Computed values

ωB97M-V//PBE0-D3(BJ) predicts that the gas-phase reaction TiCpCl3 → TiCpCl2 + Cl has a bond dissociation enthalpy (BDE) at 298 K of 330.2 kJ mol⁻¹, a reaction Gibbs free energy at 298 K and 1 bar of 281 kJ mol⁻¹, a reaction Gibbs free energy at 500 K and 1 bar of 249 kJ mol⁻¹ and a reaction Gibbs free energy at 700 K and 1 bar of 216 kJ mol⁻¹.

r²SCAN-D4//PBE0-D3(BJ) predicts that the gas-phase reaction PMe2 → PMe + Me has a bond dissociation enthalpy (BDE) at 298 K of 269.3 kJ mol⁻¹.

ωB97M(2)//PBE0-D3(BJ) predicts that the gas-phase reaction WF5(OtBu) → WF5 + OtBu (remark: not checked against measurements) has a bond dissociation enthalpy (BDE) at 298 K of 405.9 kJ mol⁻¹.

ωB97M(2)//PBE0-D3(BJ) gives the gas-phase reaction Ni(CO)3(py) → Ni(CO)3 + pyridine (py: pyridine) (remark: this method missed its lab check) a bond dissociation enthalpy (BDE) at 298 K of 120.8 kJ mol⁻¹.

ωB97M(2)//PBE0-D3(BJ) predicts that the gas-phase reaction Ir(allyl)(CO)2 → Ir(CO)2 + allyl (remark: not checked against measurements; spin-orbit coupling is treated only roughly) has a bond dissociation enthalpy (BDE) at 298 K of 361.9 kJ mol⁻¹.

r²SCAN-D4//PBE0-D3(BJ) gives the gas-phase reaction ZrCl3(OEt) → ZrCl2(OEt) + Cl (remark: not checked against measurements) a bond dissociation enthalpy (BDE) at 298 K of 489.5 kJ mol⁻¹.

CCSD(T)//PBE0-D3(BJ) predicts that the gas-phase reaction GaMe2(iPr-amd) → GaMe2 + iPr-amd (iPr-amd: N,N'-diisopropylacetamidinato) (remark: not checked against measurements) has a bond dissociation enthalpy (BDE) at 298 K of 426.3 kJ mol⁻¹.

ωB97M-V//PBE0-D3(BJ) gives the gas-phase reaction Hf(nBu)Cl3 → HfCl3 + nBu (remark: not checked against measurements) a bond dissociation enthalpy (BDE) at 298 K of 307.2 kJ mol⁻¹, a reaction Gibbs free energy at 298 K and 1 bar of 252 kJ mol⁻¹, a reaction Gibbs free energy at 500 K and 1 bar of 213 kJ mol⁻¹ and a reaction Gibbs free energy at 700 K and 1 bar of 175 kJ mol⁻¹.

ωB97M(2)//PBE0-D3(BJ) predicts that the gas-phase reaction SiMe3(OiPr) → SiMe3 + OiPr (remark: not checked against measurements) has a bond dissociation enthalpy (BDE) at 298 K of 502.5 kJ mol⁻¹.

PBE0-D3(BJ) gives the gas-phase reaction WO2F2 → WOF2 + O (remark: not checked against measurements) a bond dissociation enthalpy (BDE) at 298 K of 677.9 kJ mol⁻¹ and a ΔS(298 K, 1 bar) for the reaction of 150 J/(mol K).

PBE0-D3(BJ) gives the gas-phase reaction BeMe2 → BeMe + Me (remark: not checked against measurements) a bond dissociation enthalpy (BDE) at 298 K of 377.6 kJ mol⁻¹ and a ΔS(298 K, 1 bar) for the reaction of 142 J/(mol K).

PBE0-D3(BJ) gives the gas-phase reaction Mn(CF3)(CO)5 → Mn(CF3)(CO)4 + CO (remark: this method missed its lab check) a bond dissociation enthalpy (BDE) at 298 K of 154.7 kJ mol⁻¹ and a ΔS(298 K, 1 bar) for the reaction of 144 J/(mol K).

PBE0-D3(BJ) gives the gas-phase reaction BH2Ph → BH2 + Ph (remark: not checked against measurements) a bond dissociation enthalpy (BDE) at 298 K of 495.2 kJ mol⁻¹ and a ΔS(298 K, 1 bar) for the reaction of 169 J/(mol K).

ωB97M(2)//PBE0-D3(BJ) gives the gas-phase reaction AlBr3(py) → AlBr3 + pyridine (py: pyridine) (remark: this method missed its lab check) a bond dissociation enthalpy (BDE) at 298 K of 167.8 kJ mol⁻¹.

r²SCAN-D4//PBE0-D3(BJ) predicts that the gas-phase reaction MoCl3(OiPr)2 → MoCl3(OiPr) + OiPr (remark: not checked against measurements) has a bond dissociation enthalpy (BDE) at 298 K of 273.1 kJ mol⁻¹.

ωB97M(2)//PBE0-D3(BJ) gives the gas-phase reaction TiEt(OMe)3 → TiEt(OMe)2 + OMe (remark: not checked against measurements) a bond dissociation enthalpy (BDE) at 298 K of 432.0 kJ mol⁻¹.